First-principles data

With LDA, we obtain for NaLiCdO2 in P3m1 (+3% biaxial strain in the (11-20) plane, other dimensions held) (remark: doubtful) a mean clamped-ion dielectric constant of 4.818 and a static refractive index n(0) averaged over directions of 2.195.
With PBEsol, we obtain for Ag₃CuS₂ (silver copper sulfide) in R3̄m, no. 166 a mean clamped-ion dielectric constant of 6.720 and a static refractive index n(0) averaged over directions of 2.592.
Calculations on BaSrSb₂O₄Cl₂ in Amm2, no. 38 with LDA yield a mean clamped-ion dielectric constant of 4.103 and a static refractive index n(0) averaged over directions of 2.026.
With r²SCAN, we obtain for BaBeAsH in P3m1, no. 156 a mean clamped-ion dielectric constant of 8.299 and a static refractive index n(0) averaged over directions of 2.881.
With PBEsol, we obtain for InBiS₃ (indium bismuth sulfide) in Pnma, no. 62 a mean clamped-ion dielectric constant of 10.48 and a static refractive index n(0) averaged over directions of 3.237.
Calculations on FrAlTe₂ (francium aluminum telluride) in P6₃/mmc, no. 194 with PBEsol (remark: doubtful) yield a mean clamped-ion dielectric constant of 8.946 and a static refractive index n(0) averaged over directions of 2.991.
Calculations on LaYO₂Se in I4mm, no. 107 with r²SCAN yield a mean clamped-ion dielectric constant of 5.573, a static refractive index n(0) averaged over directions of 2.361 and an optical birefringence (extraordinary minus ordinary) of -0.185.
Calculations on CdMg₄O₅ (cadmium magnesium oxide) in I4̄m2, no. 119 (+4.5% shear strain between [001] and [100]) with r²SCAN+D4 yield a mean clamped-ion dielectric constant of 3.253 and a static refractive index n(0) averaged over directions of 1.804.
Calculations on CaPbF6 in R-3 with PBEsol (remark: doubtful: it relaxed to a cell whose proportions differ from the given one's by over 8%) yield a mean clamped-ion dielectric constant of 2.176, a static refractive index n(0) averaged over directions of 1.475 and an optical birefringence (extraordinary minus ordinary) of 0.007.
Calculations on NaLi₅H₄At₂ in C222, no. 21 with EV93 yield a mean clamped-ion dielectric constant of 4.382 and a static refractive index n(0) averaged over directions of 2.093.
Calculations on Rb₂LiRhBr₆ (rubidium lithium rhodium bromide) in P3̄m1, no. 164 with AM05 yield a mean clamped-ion dielectric constant of 3.668 and a static refractive index n(0) averaged over directions of 1.915.
With PBEsol, we obtain for ZnGa₂Se₃S in Cm, no. 8 (remark: doubtful) a mean clamped-ion dielectric constant of 7.697 and a static refractive index n(0) averaged over directions of 2.774.
Calculations on MgCdZnO₃ (magnesium cadmium zinc oxide) in P6₃mc, no. 186 with PBEsol (remark: doubtful) yield a mean clamped-ion dielectric constant of 5.249, an average lattice thermal conductivity at 300 K of 13.90 W/mK, a κph(300 K) perpendicular to the c axis of 17.14 W/mK, a c-axis lattice thermal conductivity at 300 K of 7.414 W/mK, a mean κ_lat of the monoisotopic crystal at T = 300 K of 14.63 W/mK and a static refractive index n(0) averaged over directions of 2.291.
Calculations on BeZn₅SSe₅ in Pm, no. 6 with r²SCAN+D3(BJ) yield a mean clamped-ion dielectric constant of 6.103 and a static refractive index n(0) averaged over directions of 2.470.
With PBEsol, we obtain for TlHfS₂Cl in P2₁/m, no. 11 (remark: doubtful) a mean clamped-ion dielectric constant of 7.140 and a static refractive index n(0) averaged over directions of 2.672.
With HLE16, we obtain for LuSc3O6 in R3 (on the lattice of LaSc3O6) a mean clamped-ion dielectric constant of 4.339, a static refractive index n(0) averaged over directions of 2.083 and an optical birefringence (extraordinary minus ordinary) of -0.091.
With PBEsol, we obtain for Ga₂Al₂S₂Te₃Se in P1, no. 1 a mean clamped-ion dielectric constant of 7.702 and a static refractive index n(0) averaged over directions of 2.775.
With PBEsol, we obtain for SrSnO₃ (strontium tin oxide) in R3̄c, no. 167 a mean clamped-ion dielectric constant of 4.463 and a static refractive index n(0) averaged over directions of 2.113.
Calculations on CsO₂Cl in Cmcm, no. 63 with PBEsol yield a mean clamped-ion dielectric constant of 2.659, a static refractive index n(0) averaged over directions of 1.631 and a softest optical mode frequency at q = 0 (negative if unstable) of 19.65 1/cm.
With r²SCAN, we obtain for MgHgTe₂ (magnesium mercury telluride) in I4̄2d, no. 122 (remark: doubtful) a mean clamped-ion dielectric constant of 7.673 and a static refractive index n(0) averaged over directions of 2.770.
With PBEsol, we obtain for Zr₂Ta₅NbO₁₂ (zirconium tantalum niobium oxide) in P1, no. 1 (remark: doubtful) a mean clamped-ion dielectric constant of 7.254 and a static refractive index n(0) averaged over directions of 2.693.
With PBEsol, we obtain for BaTe (barium telluride) in Pm3̄m, no. 221 (remark: doubtful) a mean clamped-ion dielectric constant of 9.280 and a static refractive index n(0) averaged over directions of 3.046. Measurements on BaTe (cubic, Fm-3m) find a refractive index of 2.44 (at 589 nm, 298 K). Measurements on BaTe (rock-salt, Fm-3m) find an electronic permittivity of 5.66.
With r²SCAN, we obtain for BeZnSe₂ (beryllium zinc selenide) in Pna2₁, no. 33 a mean clamped-ion dielectric constant of 5.961 and a static refractive index n(0) averaged over directions of 2.442.
Calculations on alpha-RbN₃ with PBEsol yield a mean clamped-ion dielectric constant of 2.598, a static refractive index n(0) averaged over directions of 1.612 and an optical birefringence (extraordinary minus ordinary) of -0.212.
With PBEsol, we obtain for Fr₂Se₂S in Cmc2₁, no. 36 (remark: doubtful) a mean clamped-ion dielectric constant of 4.896 and a static refractive index n(0) averaged over directions of 2.213.
Calculations on Mg3Zn2S3Se2 in R3m with r²SCAN+D3(BJ)-ATM yield a mean clamped-ion dielectric constant of 4.687, a static refractive index n(0) averaged over directions of 2.165 and an optical birefringence (extraordinary minus ordinary) of -0.066.
With PBEsol, we obtain for Zr2Pt2GaSb in I-42d (remark: doubtful) a mean clamped-ion dielectric constant of 17.63, an average lattice thermal conductivity at 300 K of 12.51 W/mK, a κph(300 K) perpendicular to the c axis of 12.45 W/mK, a c-axis lattice thermal conductivity at 300 K of 12.62 W/mK, a mean κ_lat of the monoisotopic crystal at T = 300 K of 12.74 W/mK and a static refractive index n(0) averaged over directions of 4.199.
With PBEsol, we obtain for K₂Na₂HfTe₄ (potassium sodium hafnium telluride) in C222, no. 21 a mean clamped-ion dielectric constant of 4.231 and a static refractive index n(0) averaged over directions of 2.057.
Calculations on MgAu₂O₄ (magnesium gold oxide) in I4₁/a, no. 88 with r²SCAN+D3(BJ) yield a mean clamped-ion dielectric constant of 6.779 and a static refractive index n(0) averaged over directions of 2.604.
With r²SCAN+D3(BJ), we obtain for MgCaZn₃O₅ (magnesium calcium zinc oxide) in Imm2, no. 44 a mean clamped-ion dielectric constant of 3.723 and a static refractive index n(0) averaged over directions of 1.929.
With r²SCAN, we obtain for GaAlP₂ (gallium aluminum phosphide) in C2/m, no. 12 (remark: doubtful) a mean clamped-ion dielectric constant of 10.30 and a static refractive index n(0) averaged over directions of 3.209.
Calculations on Ba2LaTaO6 in R-3 with PBEsol yield a mean clamped-ion dielectric constant of 4.734, a static refractive index n(0) averaged over directions of 2.176 and an optical birefringence (extraordinary minus ordinary) of -0.032.